Calculated properties

Si(100)-(2×1) with coadsorbed OH and H (one pair per dimer, all OH along one edge of the dimer row), band of the antisymmetric C-H stretch of CH3 bonded to Si (6 modes per cell) at the reacting site after the step O-H* + SiMe3(NMe2) → O-SiMe3* + HNMe2, 1.2 nm² surface cell; rev-vdW-DF2 (remark: the product may have lower forms); mean harmonic wavenumber weighted by IR intensity: 3005 1/cm